Task: estimate the WC result for Ca1 Mg1 Ra2 Se4 [P2/m].
Answer: effective mass of electrons 0.17 m_0

Task: estimate the r²SCAN+D4 result for Ca1 Ga2 O4 [P2_1].
Answer: effective mass of electrons 0.38 m_0

Q: What does TM give for Be1 Cd5 Se2 Te4 [P3m1]?
A: The effective mass of electrons is 0.11 m_0.

Q: What does LDA give for Cl1 Na1 Pb1 Se1 [R3m]?
A: The effective mass of electrons is 0.31 m_0.